Simulation summary

Compound, Symmetry, Case, Theory, Remark, Result
Al₃CuRh₄, No. 47, "Co atom occupying a Rh lattice site (next to 8 Al and 6 Rh), 1 out of 16", HSE06, -, electronic DOS in a window of about ±0.4 eV centered on the Fermi energy 0.292 states/eV per atom
Sn₃Si₅C₆Ge₂, No. 1, "B atom occupying a C lattice site (site 4 of 6), 1 out of 12", PBEsol, -, electronic DOS in a window of about ±0.4 eV centered on the Fermi energy 0.067 states/eV per atom
Pd₃S₄, No. 227, "neutral antisite S on the Pd sublattice (6-fold site), calculated in a cell of 56 atoms", PBEsol, -, electronic DOS in a window of about ±0.4 eV centered on the Fermi energy 0.457 states/eV per atom
FeMg₂O₄, No. 141, "neutral interstitial N, calculated in a cell of 28 atoms", LDA, -, electronic DOS in a window of about ±0.4 eV centered on the Fermi energy 0.292 states/eV per atom; spin polarization around the Fermi energy 27.33 %; net spin magnetisation per cell 18.51 μB; maximum local spin moment 3.882 μB
Zr₃ScO, No. 221, -, PBEsol, -, electronic DOS in a window of about ±0.4 eV centered on the Fermi energy 0.969 states/eV per atom; shear modulus (VRH average) 64.04 GPa; E_VRH 164.1 GPa; second-order elastic constant C11 198.3 GPa; second-order elastic constant C12 88.68 GPa; second-order elastic constant C44 71.06 GPa
FeCo, No. 187, "Ti atom occupying a Fe lattice site, 1 out of 18", r2SCAN, doubtful, electronic DOS in a window of about ±0.4 eV centered on the Fermi energy 1.005 states/eV per atom; spin polarization around the Fermi energy -71.62 %; net spin magnetisation per cell 77.29 μB; maximum local spin moment 2.817 μB
MoTaS₃Te, No. 44, "neutral antisite Ta on the Mo sublattice, calculated in a cell of 24 atoms", HSE06, "doubtful: the cells may differ in a second way, such as a distortion that only some of them made, so their differences needn't come from the stated change", electronic DOS in a window of about ±0.4 eV centered on the Fermi energy 0.264 states/eV per atom
La₄SbAs₂Te, No. 10, "neutral Te vacancy defect, calculated in a cell of 32 atoms", r2SCAN+D3(BJ), -, electronic DOS in a window of about ±0.4 eV centered on the Fermi energy 0.406 states/eV per atom